Relaxed structures from a DFT study of one Sr atom on free-standing monolayer 1H-MoS2 with two neighbouring empty S columns

They can include metastable forms and reference structures, such as a clean host or a free molecule. Learned potentials proposed many of the starting structures, and made any amorphous part.

A slab (Mo27S50Sr), relaxed in r2SCAN+rVV10:
78
Lattice="14.2758 8.2421 0 -14.2758 8.2421 0 0 0 17" pbc="T T F"
S -2.343 4.095 6.335
S 10.456 9.612 6.345
S -2.15 15.147 6.301
S 2.124 1.241 6.379
S -5.551 4.116 6.393
S 0.751 4.052 6.358
S 3.931 4.065 6.426
S 7.136 4.122 6.42
S 2.386 6.841 6.402
S -10.474 6.904 6.423
S -7.196 6.882 6.412
S -3.987 6.871 6.395
S -0.798 6.893 6.376
S 5.574 6.86 6.415
S 8.814 6.885 6.399
S -8.818 9.614 6.432
S -5.581 9.628 6.419
S -2.385 9.641 6.395
S 0.8 9.625 6.388
S 3.971 9.624 6.399
S 7.184 9.618 6.399
S -3.931 12.387 6.406
S -0.753 12.426 6.365
S 2.306 12.441 6.386
S 5.523 12.377 6.404
Mo -2.158 2.272 7.83
Mo -0.511 15.841 7.787
Mo 0.539 2.252 7.887
Mo -3.956 5.016 7.931
Mo -0.792 5.037 7.912
Mo -2.387 7.795 7.943
Mo 0.794 7.785 7.941
Mo 10.483 7.8 7.907
Mo 8.802 10.526 7.932
Mo -0.778 10.554 7.941
Mo 2.365 10.557 7.942
Mo -2.31 13.332 7.934
Mo 3.9 13.307 7.946
Mo 0.723 13.423 7.909
Mo 3.838 2.242 7.977
Mo -7.156 5.037 7.953
Mo 2.351 4.995 7.955
Mo 5.539 5.022 7.969
Mo -12.156 7.731 7.951
Mo -8.807 7.789 7.97
Mo -5.579 7.782 7.959
Mo 3.971 7.783 7.956
Mo 7.199 7.787 7.951
Mo -7.182 10.532 7.973
Mo 5.567 10.536 7.951
Mo -3.962 10.554 7.961
Mo -5.513 13.296 7.957
S -2.309 4.028 9.449
S 10.551 9.618 9.44
S 2.053 1.261 9.533
S 0.702 4.018 9.485
S -5.536 4.107 9.485
S 3.92 4.083 9.511
S 7.147 4.133 9.514
S 2.371 6.847 9.5
S -10.479 6.886 9.497
S -7.187 6.869 9.51
S -3.969 6.851 9.494
S -0.798 6.867 9.485
S 5.58 6.875 9.504
S 8.852 6.909 9.477
S -8.814 9.611 9.516
S -5.569 9.622 9.511
S -2.369 9.634 9.502
S 0.798 9.625 9.494
S 3.963 9.634 9.499
S 7.199 9.623 9.491
S -3.912 12.407 9.504
S -0.737 12.44 9.493
S 2.292 12.446 9.477
S 5.518 12.376 9.496
S -2.017 15.253 9.47
Sr -0.852 1.373 10.699

A slab (Mo27S50Sr), relaxed in r2SCAN+rVV10:
78
Lattice="14.2758 8.2421 0 -14.2758 8.2421 0 0 0 17" pbc="T T F"
S 12.039 7.052 6.301
S 2.373 12.409 6.338
S -0.725 12.493 6.346
S -2.351 4.021 6.389
S 0.74 3.964 6.426
S 3.915 4.043 6.435
S -5.543 4.124 6.392
S 7.136 4.121 6.424
S -0.798 6.839 6.407
S 2.36 6.814 6.416
S 5.546 6.839 6.424
S -10.394 6.869 6.362
S -7.16 6.89 6.406
S -3.958 6.871 6.403
S 8.759 6.889 6.409
S -12.14 9.464 6.382
S -8.792 9.616 6.429
S -5.55 9.642 6.418
S 0.786 9.62 6.396
S 3.955 9.598 6.399
S 7.154 9.601 6.399
S 10.382 9.622 6.368
S -2.357 9.657 6.402
S 5.569 12.349 6.38
S -3.909 12.435 6.401
Mo 13.46 8.126 7.785
Mo 0.888 13.48 7.833
Mo -2.291 2.159 7.912
Mo -7.139 5.039 7.945
Mo -3.953 5.013 7.946
Mo -0.803 4.968 7.949
Mo -12.059 7.585 7.89
Mo 10.389 7.821 7.936
Mo 5.555 10.522 7.947
Mo 8.749 10.535 7.945
Mo -0.761 10.604 7.934
Mo 2.365 10.551 7.934
Mo 3.964 13.282 7.915
Mo -2.28 13.424 7.908
Mo 0.615 2.095 7.954
Mo 2.339 4.965 7.974
Mo 5.528 5.001 7.977
Mo 8.757 5.064 7.96
Mo -8.777 7.783 7.958
Mo -5.552 7.792 7.959
Mo -2.371 7.797 7.954
Mo 0.782 7.771 7.956
Mo 3.948 7.763 7.963
Mo 7.157 7.778 7.965
Mo -10.417 10.448 7.98
Mo -7.159 10.531 7.972
Mo -3.935 10.585 7.954
S -0.674 12.572 9.442
S -2.353 4.006 9.481
S 0.722 3.969 9.501
S 3.914 4.047 9.519
S -5.543 4.123 9.497
S -10.447 6.844 9.487
S -0.801 6.835 9.499
S 2.353 6.828 9.514
S -7.163 6.875 9.504
S -3.953 6.86 9.503
S 5.547 6.852 9.515
S 8.788 6.895 9.508
S 12.201 7.113 9.47
S -12.158 9.394 9.535
S -8.782 9.598 9.513
S -5.534 9.64 9.507
S 0.786 9.639 9.488
S 3.946 9.623 9.498
S 7.156 9.618 9.506
S 10.402 9.628 9.495
S -2.345 9.668 9.494
S -7.124 12.367 9.518
S 5.545 12.362 9.489
S -3.867 12.457 9.48
S 2.332 12.471 9.452
Sr 0.759 15.061 10.699

A slab (Mo27S50Sr), relaxed in r2SCAN+rVV10:
78
Lattice="14.2758 8.2421 0 -14.2758 8.2421 0 0 0 17" pbc="T T F"
S -2.373 4.16 6.238
S 0.703 4.046 6.257
S -5.556 4.144 6.276
S 3.928 4.055 6.289
S 7.168 4.143 6.314
S -10.439 6.831 6.262
S 2.381 6.812 6.307
S 5.59 6.846 6.305
S -7.188 6.901 6.291
S -3.984 6.92 6.285
S -0.801 6.908 6.285
S 8.857 6.907 6.317
S -8.805 9.625 6.279
S 0.807 9.616 6.294
S 3.984 9.585 6.291
S 7.186 9.607 6.287
S 10.419 9.639 6.254
S -5.555 9.671 6.304
S -2.363 9.675 6.298
S 5.558 12.343 6.28
S 2.37 12.375 6.269
S -3.854 12.454 6.327
S -0.702 12.457 6.293
S -2.016 15.305 6.367
S -12.278 9.378 6.451
Mo 3.84 2.22 7.781
Mo 0.379 2.293 7.835
Mo -2.254 2.364 7.755
Mo -7.153 5.048 7.832
Mo 2.338 4.951 7.846
Mo -3.98 5.074 7.826
Mo -0.814 5.066 7.833
Mo -8.818 7.798 7.829
Mo -5.577 7.822 7.842
Mo -2.385 7.829 7.846
Mo 0.796 7.779 7.845
Mo 7.208 7.783 7.849
Mo 10.487 7.874 7.844
Mo 2.398 10.519 7.841
Mo 5.58 10.511 7.841
Mo -0.752 10.57 7.848
Mo 8.772 10.559 7.827
Mo 3.963 13.252 7.839
Mo 0.897 13.379 7.821
Mo -0.343 16.233 7.841
Mo 5.546 5.011 7.855
Mo -12.077 7.441 7.879
Mo 3.983 7.753 7.851
Mo -7.17 10.545 7.851
Mo -3.937 10.594 7.859
Mo -5.478 13.319 7.862
Mo -2.214 13.379 7.872
S 0.678 4.015 9.435
S 3.908 4.014 9.361
S -5.556 4.147 9.378
S -2.368 4.112 9.372
S 7.161 4.136 9.398
S -10.417 6.827 9.438
S 2.378 6.81 9.39
S -7.196 6.901 9.378
S -3.986 6.903 9.392
S -0.803 6.896 9.396
S 5.589 6.85 9.398
S 8.857 6.92 9.387
S 12.291 7.107 9.382
S -8.849 9.618 9.356
S 0.814 9.615 9.397
S 3.984 9.596 9.398
S 7.193 9.617 9.39
S -5.563 9.657 9.397
S -2.358 9.667 9.406
S 10.455 9.683 9.367
S 5.562 12.346 9.391
S -3.862 12.446 9.403
S 2.369 12.392 9.398
S -0.66 12.46 9.399
S 1.179 0.682 9.556
Sr -1.218 1.598 10.762

A slab (Mo27S50Sr), relaxed in r2SCAN+rVV10:
78
Lattice="14.2758 8.2421 0 -14.2758 8.2421 0 0 0 17" pbc="T T F"
S 4.014 4.213 6.311
S -8.662 9.614 6.313
S 0.801 0.521 6.375
S 0.776 3.942 6.449
S -5.517 4.165 6.429
S -2.306 4.176 6.402
S 7.212 4.169 6.37
S 2.409 6.844 6.425
S -10.505 6.949 6.425
S -7.177 6.908 6.431
S -3.937 6.904 6.416
S -0.745 6.869 6.432
S 5.626 6.936 6.39
S 8.838 6.939 6.401
S -5.489 9.636 6.385
S -2.305 9.639 6.406
S 0.854 9.625 6.425
S 4.014 9.641 6.418
S 7.213 9.678 6.412
S 10.495 9.688 6.414
S -3.88 12.391 6.382
S -0.669 12.434 6.405
S 2.416 12.415 6.411
S 5.55 12.415 6.439
S -2.226 15.149 6.357
Mo 4.147 2.419 7.833
Mo 2.439 4.97 7.948
Mo 5.614 5.088 7.915
Mo 7.223 7.836 7.949
Mo 10.469 7.843 7.942
Mo -8.804 7.867 7.95
Mo -7.088 10.558 7.912
Mo -3.905 10.563 7.945
Mo -5.466 13.32 7.928
Mo -2.292 13.317 7.939
Mo -0.55 15.764 7.943
Mo 0.186 2.197 7.988
Mo -2.197 2.44 7.976
Mo -0.742 5.048 8.003
Mo -7.129 5.071 7.979
Mo -3.94 5.089 7.981
Mo -12.226 7.434 8
Mo -5.539 7.824 7.959
Mo -2.338 7.812 7.976
Mo 0.836 7.789 7.977
Mo 4.018 7.796 7.962
Mo 2.431 10.548 7.982
Mo -0.722 10.561 7.966
Mo 5.598 10.564 7.98
Mo 8.813 10.574 7.969
Mo 3.957 13.34 8.005
Mo 0.916 13.356 7.973
S 4.027 4.148 9.49
S -5.519 4.156 9.525
S 7.208 4.164 9.465
S 2.425 6.829 9.5
S -7.179 6.931 9.495
S -3.952 6.919 9.53
S -0.747 6.893 9.541
S 5.634 6.9 9.495
S 8.84 6.921 9.474
S 0.843 9.627 9.526
S 4.018 9.621 9.532
S -8.711 9.67 9.483
S -5.515 9.663 9.492
S -2.325 9.659 9.518
S 7.221 9.652 9.519
S 10.491 9.66 9.512
S -3.893 12.399 9.488
S -0.693 12.442 9.512
S 5.569 12.403 9.539
S -2.247 15.135 9.511
S 0.625 0.441 9.649
S 0.818 3.933 9.554
S -2.322 4.162 9.572
S -10.482 6.99 9.587
S 2.393 12.41 9.564
Sr 2.865 1.719 10.689

A slab (Mo27S50Sr), relaxed in r2SCAN+rVV10:
78
Lattice="14.2758 8.2421 0 -14.2758 8.2421 0 0 0 17" pbc="T T F"
S -2.692 14.917 6.642
S -12.004 9.289 6.935
S 3.977 4.109 6.98
S -10.317 6.767 7.021
S 8.639 6.828 6.973
S 5.533 6.855 7.028
S -8.702 9.558 6.97
S -5.531 9.572 7.031
S 7.137 9.602 7.029
S 10.372 9.605 6.952
S -7.146 12.322 6.998
S -3.977 12.275 6.973
S -0.647 12.432 6.986
S 2.419 12.379 7.032
S 0.775 4.009 7.134
S -5.52 4.128 7.075
S -2.334 4.188 7.075
S -7.123 6.84 7.06
S -0.77 6.818 7.121
S 2.383 6.832 7.065
S -3.946 6.854 7.095
S -2.334 9.59 7.051
S 0.822 9.585 7.068
S 3.972 9.6 7.06
S 5.581 12.331 7.067
Sr 13.707 8.173 7.348
Mo 10.298 7.742 8.436
Mo -2.339 13.285 8.416
Mo -10.313 10.524 8.467
Mo -5.547 13.245 8.529
Mo 0.962 13.379 8.549
Mo -2.49 2.431 8.625
Mo -7.124 5.017 8.626
Mo 2.397 4.985 8.602
Mo 5.557 5.007 8.566
Mo -11.902 7.552 8.596
Mo -8.734 7.764 8.585
Mo -5.547 7.776 8.623
Mo -2.353 7.78 8.648
Mo 0.814 7.757 8.643
Mo 3.975 7.76 8.613
Mo 7.128 7.758 8.574
Mo -7.135 10.5 8.556
Mo -3.947 10.508 8.579
Mo 2.4 10.524 8.62
Mo 5.571 10.502 8.615
Mo 8.735 10.499 8.574
Mo -0.749 10.558 8.584
Mo 3.998 13.243 8.629
Mo 1.312 2.281 8.686
Mo -3.954 5.038 8.661
Mo -0.797 5.019 8.726
S 12.107 6.993 9.73
S -0.706 12.505 10.043
S 3.972 4.017 10.11
S 5.571 6.823 10.147
S 8.774 6.839 10.067
S -13.544 8.543 10.144
S 10.341 9.523 10.105
S -8.802 9.614 10.08
S -5.554 9.63 10.148
S 7.17 9.576 10.148
S -7.115 12.335 10.107
S -3.886 12.403 10.055
Mo -0.631 2.197 10.195
S -5.552 4.073 10.169
S 2.414 6.821 10.173
S -10.336 6.878 10.177
S -7.152 6.868 10.165
S -3.969 6.887 10.201
S -0.77 6.89 10.228
S 0.803 9.631 10.163
S 3.979 9.595 10.173
S -2.343 9.661 10.156
S 5.579 12.326 10.187
S 2.369 12.405 10.169
S -2.356 4.13 10.347
S 0.835 4.068 10.358

A slab (Mo27S50Sr), relaxed in r2SCAN+rVV10:
78
Lattice="14.2758 8.2421 0 -14.2758 8.2421 0 0 0 17" pbc="T T F"
S -13.369 8.74 6.422
Mo -1.383 0.845 6.549
S 10.343 9.608 6.461
S -2.256 15.14 6.506
S -10.387 6.916 6.647
S 8.78 6.874 6.645
S 7.165 9.642 6.647
S 7.18 4.144 6.721
S -5.501 4.198 6.668
S -2.273 4.208 6.67
S -7.142 6.941 6.7
S -3.926 6.925 6.707
S 5.588 6.867 6.707
S 0.848 9.625 6.715
S 3.996 9.63 6.687
S -5.514 9.665 6.712
S -2.319 9.657 6.706
S -3.842 12.411 6.709
S -0.661 12.427 6.685
S 2.398 12.412 6.673
S 5.587 12.402 6.659
S 3.949 4.074 6.8
S 2.428 6.841 6.773
S -0.728 6.888 6.758
S -8.785 9.674 6.761
S 0.855 3.959 6.985
Mo -2.513 2.365 8.123
Mo 10.415 7.843 8.124
Mo -0.415 15.739 8.124
Mo -7.111 5.079 8.22
Mo -12.061 7.51 8.187
Mo 7.213 7.814 8.215
Mo 5.595 10.567 8.215
Mo 8.775 10.567 8.172
Mo -5.458 13.322 8.234
Mo 3.988 13.305 8.217
Mo 0.913 13.352 8.248
Mo -3.916 5.09 8.25
Mo -0.707 5.063 8.326
Mo 5.599 5.056 8.29
Mo -8.764 7.828 8.253
Mo -5.528 7.83 8.259
Mo -2.342 7.837 8.275
Mo 0.85 7.825 8.3
Mo 4.031 7.822 8.273
Mo -7.101 10.56 8.272
Mo -3.899 10.581 8.261
Mo -0.723 10.573 8.258
Mo 2.428 10.561 8.256
Mo -2.216 13.361 8.253
Mo 3.969 2.299 8.393
Mo 2.427 5.044 8.388
S 2.129 1.273 9.472
S 8.86 6.931 9.738
S 12.16 7.038 9.748
S 10.372 9.609 9.742
S -5.517 4.137 9.758
S -2.3 4.115 9.832
S -10.42 6.878 9.793
S -7.149 6.902 9.79
S -3.942 6.908 9.817
S -0.759 6.936 9.84
S 5.646 6.913 9.812
S -8.698 9.636 9.849
S -5.501 9.66 9.818
S -2.321 9.676 9.825
S 0.851 9.669 9.828
S 4.033 9.669 9.805
S 7.21 9.662 9.751
S -7.048 12.408 9.811
S -3.843 12.444 9.793
S 2.431 12.434 9.821
S 5.591 12.398 9.771
S -0.647 12.452 9.806
S 4.027 4.131 9.904
S 2.459 6.947 9.864
S 0.833 4.316 10.062
Sr -0.398 1.84 10.578

A slab (Mo27S50Sr), relaxed in r2SCAN+rVV10:
78
Lattice="14.2758 8.2421 0 -14.2758 8.2421 0 0 0 17" pbc="T T F"
S -13.552 7.966 6.531
S 0.841 4.794 6.818
Mo 12.802 8.839 6.911
S 10.366 9.558 6.981
S -2.324 4.198 7.09
S -2.4 14.99 7.127
S -5.507 4.199 7.192
S -10.355 6.901 7.232
S 8.751 6.852 7.228
S -3.943 6.967 7.25
S -0.795 7.121 7.207
S 2.493 7.063 7.23
S 7.181 9.646 7.215
S 5.606 12.408 7.233
S 3.978 4.034 7.277
S -7.136 6.947 7.29
S 5.604 6.889 7.266
S -5.509 9.675 7.324
S -2.344 9.728 7.307
S 0.847 9.722 7.279
S 4.025 9.691 7.261
S -7.079 12.374 7.316
S -3.872 12.394 7.337
S -0.684 12.436 7.298
S 2.403 12.424 7.271
Sr 1.241 2.267 7.433
S -8.734 9.658 7.352
Mo -2.398 2.308 8.559
Mo -0.738 5.193 8.604
Mo -3.895 5.082 8.735
Mo 2.438 5.179 8.692
Mo -12.108 7.416 8.712
Mo 10.376 7.817 8.703
Mo 8.821 10.571 8.702
Mo -0.551 15.766 8.696
Mo -7.085 5.073 8.788
Mo 5.586 5.06 8.828
Mo -5.521 7.825 8.847
Mo 7.215 7.82 8.79
Mo -2.358 7.882 8.826
Mo 0.851 7.891 8.797
Mo 4.053 7.875 8.825
Mo 2.445 10.584 8.844
Mo 5.626 10.586 8.795
Mo 0.906 13.344 8.849
Mo 4.013 13.298 8.8
Mo 8.795 5.084 8.851
Mo -8.746 7.823 8.857
Mo -7.09 10.557 8.886
Mo -3.914 10.586 8.891
Mo -0.726 10.598 8.864
Mo -2.241 13.323 8.89
Mo -10.241 10.513 8.977
S 0.792 4.027 9.902
S -12.15 9.452 9.903
S -2.204 4.098 10.19
S 10.462 9.658 10.223
S -5.447 4.128 10.289
S -0.742 6.893 10.298
S 2.434 6.923 10.335
S 8.837 6.953 10.343
S 12.099 7.029 10.342
S 7.264 9.682 10.311
S 3.942 4.178 10.374
S 7.181 4.181 10.404
S -10.447 6.876 10.354
S -7.127 6.878 10.381
S -3.913 6.864 10.359
S 5.634 6.912 10.368
S -5.502 9.636 10.437
S -2.316 9.669 10.431
S 0.863 9.664 10.401
S 4.059 9.685 10.39
S -3.88 12.44 10.432
S 2.444 12.438 10.415
S 5.627 12.406 10.356
S -0.639 12.456 10.438
S -8.674 9.612 10.469

A slab (Mo27S50Sr), relaxed in r2SCAN+rVV10:
78
Lattice="14.2758 8.2421 0 -14.2758 8.2421 0 0 0 17" pbc="T T F"
Sr 1.988 1.747 6.454
S 11.802 6.916 7.05
S 10.315 9.689 7.157
S 2.458 12.422 7.217
S -0.7 12.479 7.227
S 0.762 4.114 7.298
S -5.492 4.207 7.306
S -2.347 4.162 7.294
S 5.556 6.843 7.31
S -10.16 6.937 7.261
S -3.926 6.949 7.331
S -0.775 6.949 7.302
S 2.403 6.88 7.307
S 8.707 6.893 7.256
S 4.008 9.639 7.267
S 7.169 9.638 7.265
S -2.344 9.711 7.302
S 0.833 9.681 7.263
S -3.904 12.44 7.299
S 5.648 12.397 7.274
S 3.905 3.986 7.409
S 7.142 4.134 7.358
S -7.069 6.945 7.366
Mo 13.038 8.852 7.372
S -8.776 9.634 7.428
S -5.532 9.688 7.366
S 0.872 15.435 7.363
Mo 10.335 7.876 8.735
Mo 0.924 13.402 8.736
Mo -2.439 2.314 8.776
Mo 3.994 7.819 8.842
Mo 7.161 7.808 8.833
Mo 0.826 7.859 8.835
Mo -0.723 10.646 8.816
Mo 2.428 10.597 8.804
Mo 5.599 10.56 8.822
Mo 8.759 10.577 8.809
Mo 4.048 13.306 8.807
Mo -2.249 13.418 8.78
Mo 2.349 5.047 8.89
Mo 5.545 5.037 8.906
Mo -7.074 5.078 8.872
Mo -3.904 5.106 8.88
Mo -0.754 5.098 8.859
Mo 8.774 5.105 8.854
Mo -11.68 7.695 8.897
Mo -8.663 7.803 8.945
Mo -5.485 7.851 8.917
Mo -2.339 7.881 8.865
Mo -7.119 10.573 8.939
Mo -3.906 10.634 8.874
Mo -10.321 10.455 9.062
Mo 14.123 8.166 9.237
S 1.774 1.302 9.962
S 12.162 7.141 10.233
S 2.411 12.473 10.338
S -0.662 12.553 10.324
S -5.484 4.142 10.408
S -2.28 4.114 10.414
S 0.763 4.184 10.383
S 7.184 4.195 10.444
S 2.399 6.927 10.397
S 5.574 6.906 10.412
S 8.809 6.949 10.365
S -0.752 6.959 10.4
S 7.184 9.649 10.377
S 10.368 9.637 10.351
S -2.295 9.741 10.406
S 0.844 9.711 10.373
S 3.996 9.671 10.377
S 5.601 12.372 10.391
S -3.835 12.517 10.38
S 3.917 4.134 10.497
S -10.266 6.804 10.486
S -7.05 6.882 10.471
S -3.882 6.933 10.451
S -8.689 9.621 10.546
S -5.472 9.705 10.463

A slab (Mo27S50Sr), relaxed in r2SCAN+rVV10:
78
Lattice="14.2758 8.2421 0 -14.2758 8.2421 0 0 0 17" pbc="T T F"
Sr -11.857 9.604 6.333
S 2.395 12.441 7.347
S -0.732 12.47 7.348
S -2.333 4.066 7.425
S -5.531 4.156 7.439
S -3.956 6.902 7.429
S -0.768 6.856 7.405
S 12.029 7.107 7.383
S 0.819 9.636 7.386
S 3.993 9.619 7.407
S 7.192 9.64 7.435
S -2.357 9.674 7.401
S 5.585 12.409 7.412
S -3.908 12.462 7.422
S 0.839 15.424 7.383
S 0.796 3.826 7.475
S 3.901 3.98 7.542
S 7.151 4.151 7.479
S 2.388 6.786 7.454
S -7.146 6.938 7.484
S 5.573 6.855 7.458
S 8.798 6.938 7.455
S -10.319 7.047 7.452
S -5.555 9.675 7.462
S 10.429 9.685 7.451
S -8.825 9.635 7.551
Mo 13.559 8.107 8.906
Mo -0.747 10.614 8.923
Mo 2.396 10.589 8.923
Mo 3.969 13.348 8.933
Mo -2.258 13.42 8.923
Mo 0.848 13.442 8.854
Mo -2.233 2.28 9.006
Mo -0.778 5.003 8.968
Mo 2.35 4.951 9.048
Mo 5.549 5.031 9.033
Mo -7.119 5.076 8.996
Mo -3.938 5.058 8.982
Mo 8.779 5.102 8.996
Mo -5.524 7.831 9.009
Mo -2.347 7.823 8.955
Mo 0.809 7.793 8.955
Mo 3.971 7.784 8.981
Mo 7.178 7.815 8.997
Mo 10.425 7.881 8.997
Mo -7.138 10.571 9.042
Mo -3.92 10.61 8.972
Mo 5.576 10.56 8.963
Mo 8.776 10.574 8.996
Mo 0.517 2.183 9.144
Mo -11.884 7.827 9.071
Mo -8.732 7.821 9.08
Mo -10.379 10.466 9.197
S -0.68 12.523 10.447
S 2.351 12.485 10.448
S -2.331 4.091 10.536
S -5.522 4.159 10.545
S -3.912 6.904 10.535
S -0.776 6.879 10.503
S 2.368 6.864 10.535
S 5.567 6.898 10.55
S 8.81 6.934 10.545
S 12.194 7.061 10.496
S -2.316 9.688 10.497
S 0.817 9.671 10.48
S 3.962 9.659 10.502
S 7.166 9.657 10.538
S 5.536 12.397 10.509
S -3.845 12.474 10.504
S 2.141 1.301 10.648
S 0.689 4.04 10.616
S 3.949 4.129 10.64
S 7.183 4.177 10.568
S -10.384 6.846 10.596
S -7.098 6.889 10.583
S -5.492 9.681 10.555
S 10.443 9.678 10.566
S -8.709 9.644 10.667

A slab (Mo27S50Sr), relaxed in r2SCAN+rVV10:
78
Lattice="14.2758 8.2421 0 -14.2758 8.2421 0 0 0 17" pbc="T T F"
Sr -0.908 1.42 6.235
S 0.815 9.631 7.427
S 3.974 9.635 7.441
S -2.343 9.65 7.445
S 5.57 12.428 7.442
S -0.739 12.495 7.406
S 2.37 12.484 7.388
S -2.287 3.976 7.489
S 7.162 4.146 7.52
S -5.529 4.151 7.477
S -0.745 6.787 7.469
S 2.393 6.773 7.49
S -7.136 6.941 7.507
S -3.932 6.872 7.469
S 5.568 6.866 7.493
S 8.76 6.916 7.512
S -10.315 7.074 7.477
S 11.981 7.116 7.479
S 7.167 9.643 7.475
S 10.399 9.64 7.519
S -5.533 9.661 7.497
S -3.908 12.451 7.48
S 0.763 15.586 7.538
S 0.843 3.701 7.565
S 3.956 4.022 7.568
S -8.774 9.654 7.575
Mo 0.832 13.485 8.904
Mo -0.746 4.924 9.041
Mo -3.921 5.026 9.021
Mo -7.121 5.082 9.021
Mo -5.507 7.814 9.041
Mo -2.327 7.788 8.999
Mo 0.818 7.774 8.996
Mo 3.964 7.792 9.015
Mo 7.152 7.819 9.047
Mo -3.908 10.588 9.016
Mo -0.745 10.612 8.964
Mo 2.382 10.608 8.958
Mo 5.556 10.576 8.995
Mo 8.746 10.572 9.042
Mo -2.286 13.417 8.997
Mo 3.955 13.374 8.965
Mo -2.311 2.183 9.124
Mo 2.385 4.933 9.087
Mo 5.568 5.047 9.075
Mo 8.768 5.086 9.054
Mo -8.717 7.832 9.103
Mo 10.345 7.843 9.085
Mo -11.825 7.947 9.071
Mo 13.386 8.171 9.081
Mo -7.108 10.564 9.082
Mo -10.314 10.501 9.196
Mo 0.727 2.067 9.282
S -0.754 6.836 10.546
S -2.301 9.663 10.537
S 0.819 9.667 10.516
S 3.944 9.675 10.533
S 5.524 12.419 10.536
S -0.675 12.527 10.489
S 2.343 12.513 10.482
S -2.33 4.069 10.605
S -5.529 4.165 10.578
S 7.185 4.163 10.621
S -10.39 6.878 10.616
S -7.094 6.889 10.611
S -3.901 6.875 10.568
S 2.38 6.853 10.57
S 5.548 6.913 10.597
S 8.742 6.905 10.621
S 12.069 7.014 10.637
S -5.473 9.655 10.595
S 7.13 9.673 10.58
S -3.856 12.441 10.563
S 0.759 3.997 10.668
S 3.993 4.13 10.671
S -8.674 9.649 10.692
S 10.343 9.65 10.658
S -11.914 9.566 10.765

A slab (Mo27S50Sr), relaxed in r2SCAN+rVV10:
78
Lattice="14.2758 8.2421 0 -14.2758 8.2421 0 0 0 17" pbc="T T F"
Sr -1.242 1.69 6.186
S 12.03 7.099 7.514
S -13.362 8.665 7.476
S 0.788 3.866 7.642
S -2.343 4.027 7.635
S -5.555 4.148 7.634
S -0.769 6.821 7.603
S 2.396 6.808 7.61
S -3.957 6.87 7.615
S 5.574 6.854 7.623
S 8.768 6.897 7.618
S -5.536 9.643 7.625
S -2.337 9.644 7.586
S 0.82 9.624 7.589
S 3.976 9.625 7.605
S 7.155 9.634 7.622
S 10.367 9.645 7.628
S -7.114 12.367 7.64
S -3.88 12.436 7.599
S 5.552 12.397 7.631
S -0.652 12.502 7.598
S 2.38 12.457 7.615
S 3.964 4.024 7.672
S -7.17 6.91 7.656
S -10.431 6.957 7.697
S -8.786 9.619 7.685
Mo -2.347 7.789 9.144
Mo 0.81 7.767 9.14
Mo 13.386 8.264 9.061
Mo -3.907 10.58 9.144
Mo -0.745 10.585 9.128
Mo 2.388 10.554 9.149
Mo -2.246 13.412 9.109
Mo -2.344 2.195 9.235
Mo -3.949 5.032 9.177
Mo -0.769 4.965 9.161
Mo 2.387 4.958 9.174
Mo 5.563 5.03 9.194
Mo -7.136 5.06 9.192
Mo 8.783 5.071 9.163
Mo -8.752 7.819 9.234
Mo -5.531 7.805 9.18
Mo 3.975 7.777 9.157
Mo 7.168 7.797 9.172
Mo 10.378 7.83 9.165
Mo -7.118 10.539 9.199
Mo 5.558 10.545 9.171
Mo 8.737 10.557 9.185
Mo 3.966 13.31 9.191
Mo 0.906 13.448 9.169
Mo 0.645 2.085 9.259
Mo -12.066 7.588 9.269
Mo -10.292 10.51 9.31
S 0.767 4.017 10.729
S -5.535 4.144 10.736
S -2.332 4.079 10.743
S -0.766 6.84 10.69
S 2.381 6.834 10.697
S -3.926 6.88 10.717
S 5.568 6.881 10.725
S 8.786 6.89 10.72
S 12.142 7.042 10.675
S -12.029 9.479 10.726
S 0.804 9.625 10.684
S 3.958 9.621 10.711
S 7.147 9.628 10.731
S -5.485 9.654 10.722
S -2.321 9.654 10.686
S -7.083 12.387 10.729
S -3.835 12.447 10.672
S 2.351 12.421 10.726
S 5.554 12.371 10.74
S -0.69 12.493 10.669
S 3.97 4.13 10.788
S -10.385 6.858 10.805
S -7.124 6.893 10.751
S -8.685 9.627 10.814
S 10.35 9.619 10.772

A slab (Mo27S50Sr), relaxed in r2SCAN+rVV10:
78
Lattice="14.2758 8.2421 0 -14.2758 8.2421 0 0 0 17" pbc="T T F"
Sr 0.67 15.161 6.301
S 0.704 4.02 7.389
S -2.365 4.089 7.42
S 3.939 4.056 7.38
S -5.539 4.151 7.417
S -10.453 6.825 7.423
S 2.37 6.822 7.416
S 5.58 6.848 7.407
S -7.172 6.899 7.418
S -3.961 6.902 7.42
S -0.804 6.871 7.425
S 8.832 6.91 7.426
S -8.769 9.614 7.381
S 0.801 9.63 7.433
S 3.983 9.594 7.413
S 7.181 9.616 7.407
S -5.524 9.669 7.424
S -2.341 9.684 7.436
S 10.415 9.666 7.414
S 5.577 12.349 7.417
S -7.093 12.384 7.419
S 2.404 12.392 7.429
S 12.254 7.127 7.513
S -3.824 12.484 7.473
S -0.661 12.546 7.475
S -12.227 9.367 7.557
Mo 2.348 4.948 8.944
Mo -8.803 7.804 8.949
Mo -10.395 10.466 8.88
Mo 0.464 2.245 8.991
Mo -2.305 2.289 8.995
Mo -0.807 5.015 8.977
Mo 5.548 5.007 8.952
Mo -7.135 5.052 8.968
Mo -3.962 5.06 8.975
Mo 8.79 5.085 8.979
Mo -5.559 7.82 8.966
Mo -2.373 7.824 8.978
Mo 0.794 7.774 8.968
Mo 3.98 7.752 8.958
Mo 7.187 7.785 8.958
Mo 10.431 7.87 8.989
Mo -7.152 10.546 8.958
Mo 2.408 10.512 8.98
Mo 5.583 10.512 8.968
Mo -3.92 10.604 8.985
Mo -0.744 10.598 8.991
Mo 8.757 10.559 8.967
Mo 4 13.248 8.992
Mo -2.225 13.441 9.048
Mo -12.131 7.372 9.068
Mo 0.986 13.371 9.051
Mo 13.48 8.308 9.242
S 0.742 3.995 10.543
S 3.916 4.016 10.463
S -5.545 4.148 10.524
S -2.361 4.095 10.547
S 7.157 4.135 10.506
S 2.38 6.803 10.498
S 5.576 6.84 10.502
S -7.182 6.912 10.504
S -3.971 6.904 10.527
S -0.794 6.872 10.524
S 8.798 6.919 10.516
S -8.827 9.626 10.469
S 0.812 9.614 10.526
S 3.993 9.578 10.524
S 7.179 9.608 10.521
S -5.548 9.662 10.514
S -2.346 9.673 10.535
S 10.391 9.675 10.542
S 5.596 12.34 10.536
S -3.875 12.454 10.54
S -10.408 6.845 10.57
S 2.445 12.352 10.589
S -0.666 12.477 10.586
S 12.036 7.077 10.66
S -13.234 8.797 10.699
